Calculated properties

At the optB88-vdW//rev-vdW-DF2 level, the elementary step SiHCl<sub>3</sub>* → SiCl<sub>3</sub>* + H* on the Si termination of Mo<sub>3</sub>Si(110) at 5.9 nm⁻² I precoverage (periodic surface cell of 1.35 square nanometres) (remark: the same calculation in rev-vdW-DF2 missed its lab check on clean surfaces' barriers; the barrier may be too high, as the path starts above the reactants' lowest state; the layer rearranges into a higher form than its reference, and a lower one may exist; it binds differently on the clean surface; the clean surface's value is doubtful) shows a transition-state destabilisation relative to the clean surface, both energies referenced to the gas (positive = less stable) of 1.83 eV.